Calculated properties

| Compound | Space group | System | Functional | Spin-up minus spin-down electron count in the atom's Voronoi cell [electrons] |
|---|---|---|---|---|
| monoclinic hafnia | - | lanthanum at the hafnium position complexed with carbon at the oxygen position, charge 0, spin 1/2, on the O site with 4 Hf at a mean 2.20 Å, about C1 symmetry, nucleus: Hf with 6 O at 2.02 to 2.21 Å and 1 C at 2.49 Å, 2.49 Å from the atom with the most spin | PBEsol on HSE06 geometries | 0.058 |
| α-Al2O3 | R-3c | Ga on Al's site next to a vacancy of O, charge -1, spin 1/2, about C1 symmetry, nucleus: Al with 5 O at 1.79 to 2.09 Å, 2.51 Å from the atom with the most spin | r²SCAN on HSE06 geometries | 0.134 |